DFT results

Calculations on Hf2Nb3N5 (space group R-3m, #166) with PBEsol yield a formation energy of -1.54 eV/atom.
Calculations on CaTiCo10 (space group P6/mmm, #191) with r2SCAN (remark: doubtful: it includes the strain energy of another functional's geometry) yield a formation energy of 0.05 eV/atom.
Calculations on MoRuSiGe (space group Pmm2, #25) with PBE yield a formation energy of -0.19 eV/atom.
Calculations on Ag2CuSn3 (space group P6_3/mmc, #194) with rev-vdW-DF2 (remark: doubtful: it includes the strain energy of another functional's geometry) yield a formation energy of 0.07 eV/atom.
With PBE+D3(BJ), we obtain for ZrPtSe4 (space group C2/m) a formation energy of -0.75 eV/atom.
Calculations on Ge2C3 (space group R-3m, #166) with rev-vdW-DF2 (remark: doubtful: it includes the strain energy of another functional's geometry) yield a formation energy of 0.71 eV/atom.
With PBE, we obtain for HfRuN2 (space group P-6m2, #187) a formation energy of -0.19 eV/atom.
Calculations on Ti4AlN3 (space group P6_3/mmc, #194) with r2SCAN yield a formation energy of -1.65 eV/atom.
With r2SCAN, we obtain for TaWMo2As4 (space group P-6m2) (remark: doubtful: it includes the strain energy of another functional's geometry) a formation energy of 0.38 eV/atom.
With MACE-MPA-0 (machine-learned potential), we obtain for Ag2TaNbS6 (space group Pmc21) a formation energy of -0.62 eV/atom.
Calculations on AsMn2SbO6 (space group R3m, #160) with PBE yield a formation energy of -1.40 eV/atom.
With PET-OMat-S (machine-learned potential), we obtain for MgCuP (space group P-62m) a formation energy of -0.43 eV/atom.